Computed values

intermetallic Y5RhAu4 in P4/mmm, neutral Y_Au center (8-fold site), supercell of 40 atoms / HSE06 / density of states within about 0.4 eV of the Fermi level 0.539 states/eV per atom
InAlPSb in P21/m / HSEsol / density of states within about 0.4 eV of the Fermi level 0.240 states/eV per atom